Simulation summary

one N atom on free-standing single-layer 1H-MoS2 with an opposite-face S divacancy of minimal separation / RPBE-D3(0) on r2SCAN+rVV10 geometries (remark: barely checked against measurements) / BE at the most stable site (vs. gas-phase atom, positive if bound) 6.43 eV / deepest-site binding energy relative to ½ N2 (negative if favourable) -1.40 eV / deepest-site energy referenced to an adatom on the defect-free sheet -5.00 eV
the reaction HfBr4* + H* → HfBr3* + HBr* on Hf/N-terminated HfN(100) / r2SCAN+rVV10//rev-vdW-DF2 (remark: the same calculation in rev-vdW-DF2 missed its lab check; freeing the products takes more than this barrier; a reactant or product has no intact minimum) / activation energy E_a (reference: reactants adsorbed separately) 3.64 eV